Computed values

* Cu2ZnBr4 [No. 111]: r2SCAN hole conductivity effective mass (directional harmonic mean) 1.213 mₑ
* Pb2Zn2S3Se [No. 160]: PBEsol hole conductivity effective mass (directional harmonic mean) 0.688 mₑ
* Cs2KIn2I5 [No. 12]: N12 hole conductivity effective mass (directional harmonic mean) 2.274 mₑ, excess enthalpy over a mechanical mixture of C2/m Cs3In2I5 and C2/m K3In2I5 1.703 meV/atom
* Li2ReBr5Cl [No. 1]: r²SCAN+rVV10 (remark: not the ground state; doubtful) hole conductivity effective mass (directional harmonic mean) 1.918 mₑ
* MgTl2SeSTe2 [No. 1]: r2SCAN hole conductivity effective mass (directional harmonic mean) 0.204 mₑ
* Tl2ThSnS4 [No. 10]: HISS+SOC (remark: doubtful) hole conductivity effective mass (directional harmonic mean) 0.294 mₑ
* Hf2ZrPbO8 [I-4]: PBEsol (remark: doubtful: two programs disagree under PBEsol) hole conductivity effective mass (directional harmonic mean) 1.809 mₑ
* SrAlGaGe2O8 [No. 143]: PBEsol (remark: doubtful) hole conductivity effective mass (directional harmonic mean) 5.605 mₑ
* BeZn3S4 [No. 121]: PBEsol hole conductivity effective mass (directional harmonic mean) 0.419 mₑ, polycrystalline shear modulus in the Voigt-Reuss-Hill approximation 40.67 GPa, VRH Young's modulus 104.9 GPa, c11 118.3 GPa, c12 65.76 GPa
* MgNb2S6 [No. 12]: PBEsol hole conductivity effective mass (directional harmonic mean) 1.219 mₑ, polycrystalline shear modulus in the Voigt-Reuss-Hill approximation 11.50 GPa, VRH Young's modulus 29.99 GPa, Poisson's ratio (Hill) 0.304, longitudinal acoustic velocity (polycrystalline average) 3.706 km/s
* Li2SiN2 [No. 139]: PBEsol hole conductivity effective mass (directional harmonic mean) 1.293 mₑ, c11 63.45 GPa, c12 23.96 GPa, c13 39.74 GPa, c33 152.1 GPa
* BaPtWO6 [No. 149]: LDA hole conductivity effective mass (directional harmonic mean) 1.311 mₑ, polycrystalline shear modulus in the Voigt-Reuss-Hill approximation 34.31 GPa, VRH Young's modulus 92.86 GPa, c11 190.8 GPa, c12 118.9 GPa
* Au2Cu2TiS4 [I-42m]: HISS (remark: doubtful) hole conductivity effective mass (directional harmonic mean) 1.026 mₑ
* PbSb2O6-type calcium metaantimonate [No. 162], (0001) biaxial strain, ε = -4.5%: PBEsol (remark: doubtful) hole conductivity effective mass (directional harmonic mean) 2.212 mₑ
* Ga5N3O3 [No. 25]: PBEsol (remark: doubtful) hole conductivity effective mass (directional harmonic mean) 2.190 mₑ
* Y2TeSeF2 [No. 12]: PBEsol hole conductivity effective mass (directional harmonic mean) 0.316 mₑ, polycrystalline shear modulus in the Voigt-Reuss-Hill approximation 25.23 GPa, VRH Young's modulus 67.30 GPa, highest Gamma-point phonon wavenumber of the calculated cell 433.2 1/cm, excess enthalpy over a mechanical mixture of R-3m YSeF and R-3m YTeF 8.894 meV/atom, Poisson's ratio (Hill) 0.334